Simulation summary

When H at an interstitial site (H_i) in ScSiSe3 (R-3) is calculated with HSE06 hybrid DFT, the (-1/+1) defect level above the top of the valence band is 1.36 eV and the (-1/+1) defect level below the bottom of the conduction band is 0.67 eV.

When Be on Al's site in calcium ferrite-type MgAl2O4 (Pnma) (site 4c at 0.09 0.25 0.9) is calculated with HSE06 hybrid DFT (remark: further charges may be stable), the (-1/0) defect level above the top of the valence band is 1.02 eV and the (-1/0) defect level below the bottom of the conduction band is 6.11 eV.

We ran DD-RSH-CAM on a vacant F site (Vac_F) in Sn3F8 (P21/c) (site 4e at 0.27 0.69 0.46) and found that its (-1/+1) defect level above the top of the valence band is 3.07 eV and its (-1/+1) defect level below the bottom of the conduction band is 3.10 eV.

We ran r2SCAN with HSE06 band edges on N on O's site in MgMoO4·H2O (P-1) (site 2i at 0.41 0.03 0.22) and found that its (-1/+1) defect level above the top of the valence band is 2.84 eV and its (-1/+1) defect level below the bottom of the conduction band is 2.85 eV.

We ran HSE06 hybrid DFT on a Sb interstitial (Sb_i) in GaAlSb2 (P-4m2) and found that its (0/+1) defect level above the top of the valence band is 0.21 eV, its (0/+1) defect level below the bottom of the conduction band is 0.89 eV, its (-1/0) defect level above the top of the valence band is 0.66 eV and its (-1/0) defect level below the bottom of the conduction band is 0.44 eV.

When a vacant B site adjacent to a vacant N site (Vac_B–Vac_N) in hexagonal BN is calculated with HSE06 hybrid DFT, the (-1/0) defect level above the top of the valence band is 2.05 eV and the (-1/0) defect level below the bottom of the conduction band is 3.50 eV.

When a Ba atom occupying a K lattice site (Ba_K) in KGaH4 (Pnma) is calculated with HSE06 hybrid DFT, the (-1/+1) defect level above the top of the valence band is 5.00 eV, the (-1/+1) defect level below the bottom of the conduction band is 1.24 eV, the (-3/-1) defect level above the top of the valence band is 6.15 eV and the (-3/-1) defect level below the bottom of the conduction band is 0.09 eV.

We ran r2SCAN+rVV10 with HSE06 band edges on a Sb interstitial (Sb_i) in BaSb2Se4 (P21/c) (remark: further charges may be stable) and found that its (+1/+3) defect level above the top of the valence band is 0.68 eV, its (+1/+3) defect level below the bottom of the conduction band is 0.96 eV, its (-1/+1) defect level above the top of the valence band is 1.02 eV and its (-1/+1) defect level below the bottom of the conduction band is 0.63 eV.